First-principles data

- amorphous GeAsTeS (atomic ratio Ge:As:Te:S = 15:29:10:46): r2SCAN+rVV10 (remark: a learned potential made the glass) ion-clamped dielectric constant 7.35, static dielectric constant ε0 10.3
- amorphous Sb37Ge14S49: r2SCAN+rVV10 (remark: a learned potential made the glass) ion-clamped dielectric constant 9.70, static dielectric constant ε0 20.3
- amorphous Zn₂₄.₂Ga₁₁.₃Sn₇.₈O₅₆.₇: r2SCAN+rVV10 (remark: a learned potential made the glass) ion-clamped dielectric constant 4.08, static dielectric constant ε0 14.3
- amorphous Zn₃₀.₄Ga₁₅.₇O₅₃.₉: r2SCAN+rVV10 (remark: a learned potential made the glass) ion-clamped dielectric constant 3.89, static dielectric constant ε0 12.0
- amorphous Ga₁₁.₄Sn₁₁In₈.₇Zn₈.₃O₆₀.₆: r2SCAN+rVV10 (remark: a learned potential made the glass) ion-clamped dielectric constant 4.12, static dielectric constant ε0 13.3
- amorphous Si–La–Al–O–N (23.6 at.% Si, 10.2 at.% La, 6.9 at.% Al, 32.7 at.% O and 26.7 at.% N): r2SCAN+rVV10 (remark: a learned potential made the glass) ion-clamped dielectric constant 3.70, static dielectric constant ε0 12.6
- amorphous B59Si41 oxide: r2SCAN+rVV10 (remark: a learned potential made the glass) ion-clamped dielectric constant 2.13, static dielectric constant ε0 3.54
- amorphous Si–B–Al–O–N (24.1 at.% Si, 8.8 at.% B, 7.2 at.% Al, 35.3 at.% O and 24.6 at.% N): r2SCAN+rVV10 (remark: a learned potential made the glass) ion-clamped dielectric constant 2.93, static dielectric constant ε0 5.90
- amorphous Si52N38O10 at 2.454 g/cm³: r2SCAN+rVV10 (remark: a learned potential made the glass) ion-clamped dielectric constant 6.43, static dielectric constant ε0 11.1
- amorphous Zn₂₃.₅Si₁₂.₃Ge₅.₃O₅₈.₈: r2SCAN+rVV10 (remark: a learned potential made the glass) ion-clamped dielectric constant 3.09, static dielectric constant ε0 8.83
- amorphous Hf–Y–Si–O–N (18.6 at.% Hf, 14.5 at.% Y, 4.1 at.% Si, 54.7 at.% O and 8.2 at.% N): r2SCAN+rVV10 (remark: a learned potential made the glass) ion-clamped dielectric constant 4.26, static dielectric constant ε0 18.8
- amorphous In₁₅.₇Zn₁₂.₉Sn₁₁.₇O₅₉.₈: r2SCAN+rVV10 (remark: a learned potential made the glass) ion-clamped dielectric constant 4.42, static dielectric constant ε0 15.7